## CaPSe3 (100) (No. 14), 11.3 Å thin film
DFT-PBEsol results
mean nearest-neighbor separation: 2.342 Å
vertical distance between the film's topmost and bottommost nuclei: 9.807 Å
min. internuclear distance: 2.160 Å

## Al2PSb (Pmc21), (110) surface, 10.6 Å film
DFT-HSE06 results
mean nearest-neighbor separation: 2.409 Å
vertical distance between the film's topmost and bottommost nuclei: 9.113 Å
min. internuclear distance: 2.256 Å